Computed values

compound  symmetry  case  measured  theory  remark  result
HfNb2Mo3N6  P-62m, #189  -  -  revPBE  doubtful: it includes the strain energy of another functional's geometry  E_f -0.6 eV per atom
BiSb3SSe5  Cm, #8  -  -  PBE+D3(BJ)  -  hole conductivity effective mass (directional harmonic mean) 0.341 mₑ
diindium trioxide(0001) surface  P3_121, #152  9.8 Å thick film  In2O3 (Ia-3): electron affinity 4.3 eV  HSE06+D3(BJ)  -  electron affinity χ 6.2 eV
CdSnHg2Te2S2  P4/mmm, #123  -  -  DFT-PBE  -  calculated energy band gap 0.0 eV
NaSnN(11-20) surface  P6_3mc, #186  10.0 Å thick film  -  r2SCAN+D3(BJ)  -  IP 3.6 eV
CuAu-ordered InGaP2  P-4m2  -  -  WC  doubtful: it includes the strain energy of another functional's geometry  ΔE_mix vs. F-43m InP and F-43m GaP 24.30 meV atom⁻¹
Li2AuP  P63/mmc  Zn substituting for Li, 1 in 16  -  DFT-PBE  -  density of states within about 0.4 eV of the Fermi energy 0.133 states/eV per atom
MgZn3Sn2Si2N8  C2, #5  -  -  vdW-DF2  -  hole conductivity effective mass (directional harmonic mean) 1.229 mₑ